Computed values

TaRuRhIn (F$\bar{4}$3m) by r²SCAN => small-sphere absorption in water over the 400–700 nm range 6.6 μm²/μm³, small-sphere absorption in water over the 700–1350 nm range 3.6 μm²/μm³
Y3IrGa3 (C2/m) by r²SCAN => small-sphere absorption in water over the 400–700 nm range 18 μm²/μm³, small-sphere absorption in water over the 700–1350 nm range 6.2 μm²/μm³
Sc$_{6}$Zn$_{2}$CN (Fm$\bar{3}$m) by r²SCAN => small-sphere absorption in water over the 400–700 nm range 14 μm²/μm³, small-sphere absorption in water over the 700–1350 nm range 4.9 μm²/μm³
CaPt2AuO6 (Cmmm) by r²SCAN => small-sphere absorption in water over the 400–700 nm range 6.7 μm²/μm³, small-sphere absorption in water over the 700–1350 nm range 4.8 μm²/μm³
Ba$_{2}$Ag$_{3}$AlSn$_{4}$ (P$\bar{4}$m2) by r²SCAN => small-sphere absorption in water over the 400–700 nm range 15 μm²/μm³, small-sphere absorption in water over the 700–1350 nm range 7.6 μm²/μm³
AuTa$_{2}$S$_{6}$ (C2/m) by r2SCAN+rVV10 => small-sphere absorption in water over the 400–700 nm range 8.3 μm²/μm³, small-sphere absorption in water over the 700–1350 nm range 6.9 μm²/μm³
Zr$_{8}$Rh$_{3}$Ag (P4/mmm) by r²SCAN => small-sphere absorption in water over the 400–700 nm range 13 μm²/μm³, small-sphere absorption in water over the 700–1350 nm range 4.5 μm²/μm³
SrAgAu$_{10}$ (Pmmm) by r²SCAN => small-sphere absorption in water over the 400–700 nm range 24 μm²/μm³, small-sphere absorption in water over the 700–1350 nm range 7.4 μm²/μm³
Fe2MoAl (Fm-3m) by r²SCAN => small-sphere absorption in water over the 400–700 nm range 9.9 μm²/μm³, small-sphere absorption in water over the 700–1350 nm range 4.3 μm²/μm³
IrO3 (R-3c) by r²SCAN => small-sphere absorption in water over the 400–700 nm range 29 μm²/μm³, small-sphere absorption in water over the 700–1350 nm range 9.1 μm²/μm³
EuMn7O12 (Im-3) by r2SCAN+U => small-sphere absorption in water over the 400–700 nm range 12 μm²/μm³, small-sphere absorption in water over the 700–1350 nm range 21 μm²/μm³
Ni$_{3}$BAs (C2/m) by r²SCAN => small-sphere absorption in water over the 400–700 nm range 16 μm²/μm³, small-sphere absorption in water over the 700–1350 nm range 4.7 μm²/μm³